{"compound": "monoclinic ScAlNb2O8", "space_group": "Cm, monoclinic", "system": "neutral O vacancy (site 3 of 8), 36-atom supercell, referenced to the pure elements", "method": "LDA", "remark": "doubtful: it includes the strain energy of another functional's geometry", "formation energy [eV]": 6.95}
{"compound": "monoclinic ordered W0.5Mo0.5O3", "space_group": "Pm, monoclinic", "system": "freestanding sheet, layer number N = 1", "method": "SG4", "remark": "doubtful", "ionisation energy [eV]": 8.05}
{"compound": "orthorhombic ScAgSe2", "space_group": "P212121, orthorhombic", "method": "PET-OMat-S+D3(BJ) (machine-learned potential)", "ΔEf [eV/atom]": -1.10}
{"compound": "rhombohedral CdInSbTe", "space_group": "R3m, rhombohedral", "system": "substitutional Bi on the Sb site, 1/7 substitution", "method": "HISS+SOC", "calculated widest band gap in the vicinity of the Fermi level [eV]": 0.608, "calculated gap between the highest occupied and lowest unoccupied levels [eV]": 0.608}
{"compound": "Lu2ZrTiO7", "space_group": "Imma", "method": "r²SCAN", "D_calc [g/cm3]": 7.473, "average nearest-neighbor distance [angstrom]": 2.046, "a [angstrom]": 7.224, "cell length b [angstrom]": 7.232, "lattice constant c [angstrom]": 10.22, "mean interatomic distance between titanium and its 6 nearest neighbouring atoms [angstrom]": 1.955}
{"compound": "tetragonal WV2O6", "space_group": "P42/mnm, tetragonal", "system": "(100) surface plane, 4.6 Å thick", "method": "HSE", "remark": "doubtful: it includes the strain energy of another functional's geometry", "γ_surf [J/m2]": 1.00}
{"compound": "orthorhombic K2CuP", "space_group": "Cmcm, orthorhombic", "system": "neutral Cu-on-P antisite, 32-atom supercell", "method": "HSE", "calculated widest band gap in the vicinity of the Fermi level [eV]": 0.686, "calculated gap between the highest occupied and lowest unoccupied levels [eV]": 0.348}
{"compound": "tetragonal MnIr2Co", "space_group": "I-4m2, tetragonal", "method": "r²SCAN", "DOS within ~0.2 eV of EF [states/eV per atom]": 0.978, "Fermi velocity averaged over the Fermi surface [10⁵ m/s]": 3.424, "spin polarization near the Fermi level [%]": -4.46, "maximum spin magnetic moment on a single atom [Bohr magnetons]": 3.063}